| Crystal | Case | Functional | Remark | Result |
|---|---|---|---|---|
| WO(OH)* → WO* + OH* on W(110) | - | optB88-vdW//rev-vdW-DF2 | this method puts whole depositions too far uphill | ΔE_r (each adsorbed species calculated separately) 0.78 eV |
| monoclinic HfO₂(1̄11) hydroxylated to 2.3 bridged and 2.3 terminal OH groups/nm² | Hf atom (in C9H24HfN3O3; bonded to 3 N, and to 2 O of the surface) of the adsorbed product of the step O-Hf(NEtMe)3* + O3 → O-Hf(NEtMe)2(NMeCHMe-OOOH)* (earlier: Hf(NEtMe)4 binds at O-H and loses NEtMe as HNEtMe), coverage 0.76 per nm² | r2SCAN ΔSCF on r2SCAN+rVV10 geometries | its lab check passed, but had no case like this; its calibration, in a metal, may not carry over; the product may have lower forms; less sure for a transition metal in a compound | E_B(Hf 4f7/2) (adsorbate-free surface E_vac = 0, calibrated to one experimental line) 20.83 eV |